Simulation summary

We ran DFT-PBEsol on RbAlSi (No. 187) and found that its electron effective mass m* is 0.27 m0.

When Ca2Rh3P (No. 166) is calculated with hybrid DFT (HSE06), the frequency of the lowest Γ-point optical mode (negative values denote imaginary frequencies) is 96.22 cm-1.

We ran RPA@r²SCAN on cubic CaSiO3 perovskite and found that its formation enthalpy is -3.12 eV atom⁻¹. When CaSiO3 (wollastonite, P-1) is measured, the formation enthalpy is -390.6 kcal/mol (298 K).

We ran DFT (r2SCAN) on Na2TlInBr4 (No. 10) (+3% uniaxial strain along [100]) and found that its volume is 31.7 Å^3/atom.

We ran PET-OMat-S (machine-learned potential) on HfRu2In (No. 123) and found that its Voigt–Reuss–Hill shear modulus is 82.66 GPa, its Young's modulus (Voigt–Reuss–Hill average) is 215.2 GPa, its elastic stiffness constant C11 is 273.2 GPa, its elastic stiffness constant C12 is 135.8 GPa, its elastic stiffness constant C13 is 128.9 GPa and its elastic stiffness constant C33 is 296.0 GPa.

When YZrCo3Al (No. 160) is calculated with vdW-DF-cx, the volume is 14.7 Å^3/atom.

When Pt5Ga (No. 189) is calculated with hybrid DFT (HSE06) (remark: without LO-TO splitting), the maximum zone-center phonon frequency (no LO-TO splitting) is 178 cm-1.

When SnSTe (R-3m) is calculated with rVV10, the volume is 27.7 Å^3/atom.

We ran DFT (LDA) on Ta3W2Ni (P4/mmm) and found that its density of electronic states g(E) within roughly 0.2 eV on either side of the Fermi level is 1.080 states/eV per atom.

We ran MS-B86bl on CaCr2As2 (P-3m1) (remark: not the ground state) and found that its total magnetic moment per atom is 1.60 Bohr magnetons per atom.

When Na2AgBr3 (No. 71) is calculated with HISS+SOC, the computed smallest direct gap is 4.612 eV.

We ran DFT (r2SCAN) on Ir2CoNi (No. 12) (remark: without LO-TO splitting) and found that its maximum zone-center phonon frequency (no LO-TO splitting) is 262 cm-1.